Computed values

DFT (PBEsol) run on Nd2MnReGe2 (P-4m2, tetragonal), 1 + 1 superlattice finished: spin polarisation in the vicinity of the Fermi level = 68.32 %, maximum atom-resolved spin moment = 3.132 μ_B
DFT-LDA run on Mn2Ga2Se5, sheet (remark: not the ground state; doubtful) finished: spin polarisation in the vicinity of the Fermi level = -4.69 %
DFT (PBEsol) run on MnVRh2 (P4/mmm, tetragonal), 4 + 4 superlattice finished: spin polarisation in the vicinity of the Fermi level = 8.58 %
DFT (PBEsol) run on Mo3MnInSnC2 (P3m1), 2 + 2 superlattice finished: spin polarisation in the vicinity of the Fermi level = -16.66 %, maximum atom-resolved spin moment = 1.901 μ_B
DFT (PBEsol) run on ordered MnFe2Sn0.5Si0.5 (P4/nmm, tetragonal), 2 + 2 superlattice (remark: doubtful: the average over energy may be far from the value at the Fermi level itself, and can even change the other way) finished: spin polarisation in the vicinity of the Fermi level = 53.87 %
TM run on ordered Hf0.5Ti0.5I2.5Br0.5 (Cm, monoclinic), 1 + 1 superlattice (remark: doubtful: the k-mesh, or the interpolation on it, may be too coarse) finished: spin polarisation in the vicinity of the Fermi level = 54.46 %, maximum atom-resolved spin moment = 0.724 μ_B
r2SCAN meta-GGA run on Li2Au2Ni (Pmmn, orthorhombic), 2 + 2 superlattice finished: spin polarisation in the vicinity of the Fermi level = -37.33 %
optB86b-vdW run on Mn4FeCoGe2 (P-4m2, tetragonal), 2 + 2 superlattice (remark: doubtful: the average over energy may be far from the value at the Fermi level itself, and can even change the other way) finished: spin polarisation in the vicinity of the Fermi level = 58.44 %
DFT (PBEsol) run on GdErB3C2 (Amm2), 1 + 1 superlattice finished: spin polarisation in the vicinity of the Fermi level = -67.63 %, maximum atom-resolved spin moment = 6.838 μ_B
EV93 run on HfTiBr3Cl3 (P31m), 1 + 1 superlattice (remark: doubtful: the k-mesh, or the interpolation on it, may be too coarse) finished: spin polarisation in the vicinity of the Fermi level = 62.44 %, maximum atom-resolved spin moment = 0.554 μ_B
HSE06 hybrid DFT run on post-perovskite calcium iridate (remark: doubtful) finished: spin polarisation in the vicinity of the Fermi level = -93.41 %
MS1 run on ordered CoNiSn0.5Si0.5 (Pmc2_1, orthorhombic), 1 + 1 superlattice finished: spin polarisation in the vicinity of the Fermi level = 6.22 %, maximum atom-resolved spin moment = 1.261 μ_B
DFT (PBEsol) run on Y2Co3Ru3Ni4 (P6/mmm, hexagonal), 1 + 1 superlattice finished: spin polarisation in the vicinity of the Fermi level = -33.80 %, maximum atom-resolved spin moment = 1.411 μ_B
r2SCAN meta-GGA run on FeRuNi2Au4 (P4mm, tetragonal), 1 + 1 superlattice finished: spin polarisation in the vicinity of the Fermi level = -30.35 %, maximum atom-resolved spin moment = 3.194 μ_B
DFT (PBEsol) run on Sc6Ru4FeCo (P4/mmm), 1 + 1 superlattice finished: spin polarisation in the vicinity of the Fermi level = -21.76 %, maximum atom-resolved spin moment = 1.734 μ_B
DFT (PBEsol) run on Cr2Ru3Rh3Zn4 (Pmmm, orthorhombic), 2 + 2 superlattice finished: spin polarisation in the vicinity of the Fermi level = 27.13 %